DFT results

When the (116) surface of ScRh4In3 (I4/mmm) is calculated with r²SCAN+rVV10, the workfunction is 4.4 eV.

We ran r2SCAN on CaRh2Si(011) (Pnma, no. 62) and found that its workfunction is 2.8 eV.

When Hf5NiSb3(10-10) (P63/mcm, no. 193) (nonmagnetic calculation) is calculated with r2SCAN, the workfunction is 4.2 eV.

When the (31-1) surface of Ho2Re2C3 (C2/m) is calculated with r2SCAN, the workfunction is 3.5 eV.

We ran r2SCAN on Ta3Al(010) (Cmcm, no. 63) and found that its workfunction is 4.8 eV.

We ran r2SCAN on Ni3InGa2(20-21) (P6/mmm, no. 191) (nonmagnetic calculation) and found that its workfunction is 4.5 eV.

We ran r2SCAN on V6AlGe(103) (P4/mmm, no. 123) and found that its workfunction is 3.9 eV.

We ran r2SCAN on Zr5Al3N(10-12) (P63/mcm, no. 193) and found that its workfunction is 4.0 eV.

When ScHf3(130) (Cmcm, no. 63) is calculated with r2SCAN, the workfunction is 3.2 eV.

When Nb3NiSi3(001) (C2/m, no. 12) (nonmagnetic calculation) is calculated with r2SCAN, the workfunction is 4.3 eV.

When the (001) surface of Cu4MnS4 (I-42m) is calculated with r2SCAN, the workfunction is 5.9 eV.

When the (121) surface of MnRh4 (I4/m) is calculated with r2SCAN, the workfunction is 4.9 eV.

We ran r2SCAN on BaPdGe2(131) (Cmcm, no. 63) and found that its workfunction is 3.2 eV.

When Li2Ca2Ta3O10(001) (I4/mmm, no. 139) is calculated with r2SCAN, the workfunction is 1.4 eV.

When Er5Pt2Tl4(041) (Pbam, no. 55) is calculated with r2SCAN, the workfunction is 3.6 eV.

When TiWRe(110) (P4mm, no. 99) is calculated with r2SCAN, the workfunction is 4.7 eV.

When SrZnIn2Sn(110) (I4mm, no. 107) is calculated with r2SCAN, the workfunction is 3.8 eV.

We ran r2SCAN on Sc10Tl4O3(001) (I4/mmm, no. 139) and found that its workfunction is 3.4 eV.

When In2Zr5N3(01-15) (R-3m, no. 166) is calculated with r2SCAN, the workfunction is 3.6 eV.

When the (041) surface of Co2Be3 (Cmcm) is calculated with r2SCAN, the workfunction is 4.5 eV.

We ran r2SCAN on Sc6O(11-21) (P-31m, no. 162) and found that its workfunction is 3.3 eV.

When Pt2Cu(102) (Pnma, no. 62) is calculated with r2SCAN, the workfunction is 5.3 eV.

We ran r2SCAN on the (01-12) surface of Tl6IO12 (R-3) and found that its workfunction is 4.9 eV.

When HfNiSi(101) (Pnma, no. 62) (nonmagnetic calculation) is calculated with r2SCAN, the workfunction is 3.8 eV.

We ran r²SCAN+rVV10 on RbHg2In4(110) (Cmmm, no. 65) and found that its workfunction is 3.9 eV.

When Ti2GeSi(012) (P21/m, no. 11) is calculated with r2SCAN, the workfunction is 4.4 eV.

When HfMnSi(013) (Pnma, no. 62) is calculated with r2SCAN, the workfunction is 4.1 eV.

We ran r2SCAN on the (100) surface of Mn2Co (Cmcm) and found that its workfunction is 4.4 eV.

When W2O3I4(001) (C2/m, no. 12) is calculated with r²SCAN+D4, the workfunction is 4.8 eV.

We ran r2SCAN on Zr2Co3Ge4(001) (Cmce, no. 64) and found that its workfunction is 4.2 eV.

We ran r2SCAN on the (310) surface of Nb2CuAl3 (P4332) and found that its workfunction is 4.2 eV.

We ran r2SCAN on SrPdIn(210) (Pnma, no. 62) and found that its workfunction is 3.2 eV.